DFT results

When the S<sub>O</sub>–S<sub>O</sub> complex in monoclinic HfO<sub>2</sub> (charge +2, on the O site with 3 Hf at 2.04 to 2.14 Å, atom: S with 1 S at 2.07 Å, 4 Hf at 2.42 to 3.21 Å and 2 O at 2.63 to 2.67 Å, part of the defect) is calculated with HSE06 ΔSCF on r2SCAN geometries (remark: such values missed their lab check, which had only other elements), the S 2p XPS chemical shift vs. S on the O site (q = 0) is 2.76 eV. We ran HSE06 on r2SCAN geometries on an O atom (bonded to 5 In at 2.12 to 2.62 Å) in amorphous InZnO_x (In/Zn = 5/1) (defect-free, quenched sample 4) (remark: such values missed their lab check; a learned potential made the glass) and found that its ¹⁷O quadrupole coupling C_Q (eQV_zz/h) is 3.90 MHz. When the band of the N-H stretch of NH bonded to two Si (one mode per cell) at the reacting site after the step N-H* + Hf(OMe)4 → N-Hf(OMe)3* + MeOH on β-Si<sub>3</sub>N<sub>4</sub>(0001) functionalized with NH<sub>2</sub> at 6.0/nm² and NH at 6.0/nm² (1.5 nm² cell) is calculated with rev-vdW-DF2 (remark: the product may have lower forms), the average interatomic distance in the bonds that stretch is 1.024 Å. We ran rev-vdW-DF2 on the reaction Si3H8* → SiH3SiH2SiH2* + H* on Si-terminated PtSi(011) (axes b < a < c) precovered with 6.3 Cl per nm² (1.58 nm² cell) (remark: this method missed its lab check on clean surfaces' barriers; the surface itself rearranges; it binds differently on the clean surface) and found that its ΔE<sub>a</sub>,app (covered − clean), with gas-phase reference states is 0.67 eV.